- cubic In4SbAs3 [P-43m]: DFT-PBEsol energy of mixing from InSb and InAs in the F-43m structure 17.14 meV/atom
- In2SbAs [P-4m2]: optB88-vdW energy of mixing from InSb and InAs in the F-43m structure 20.37 meV/atom
- cubic In4Sb3As [P-43m]: r2SCAN+D4 energy of mixing from InSb and InAs in the F-43m structure 17.51 meV/atom